Computed values

MgS0.5625Te0.4375/CdS0.375Se0.625 on MgS0.5625Te0.4375(001)
functional: HSE06 + SOC
conduction band offset (second layer relative to the first layer): -1.491 eV
valence band offset (first layer relative to the second layer): 0.181 eV
calculated Eg(first layer): 2.898 eV
calculated Eg(second layer): 1.588 eV

GaAs0.75P0.25/AlAs0.9375P0.0625 on GaAs(001)
functional: HSE06 + SOC
conduction band offset (second layer relative to the first layer): -0.063 eV
valence band offset (first layer relative to the second layer): 0.543 eV
calculated Eg(first layer): 1.506 eV
calculated Eg(second layer): 1.987 eV

GaAs0.5Sb0.5–In0.25Ga0.75As0.875Sb0.125 heterointerface on a (001) InP substrate
functional: HSE06 + SOC
conduction band offset (second layer relative to the first layer): -0.374 eV
valence band offset (first layer relative to the second layer): 0.191 eV
calculated Eg(first layer): 0.741 eV
calculated Eg(second layer): 0.558 eV

GaAs0.125P0.5Sb0.375–AlAs0.8125P0.0625Sb0.125 heterointerface on a (001) GaAs substrate
functional: HSE06 + SOC
conduction band offset (second layer relative to the first layer): -0.317 eV
valence band offset (first layer relative to the second layer): 0.602 eV
calculated Eg(first layer): 1.344 eV
calculated Eg(second layer): 1.629 eV